Computed values

| Compound | Theory | Remark | Thermochemical reaction threshold ΔE(0 K) [eV] |
|---|---|---|---|
| formation of the SnF⁺/H⁻ ion pair in electron collisions with free SnHF molecules | ωB97M-V//ωB97X-D3(BJ) | not checked against measurements | 9.01 |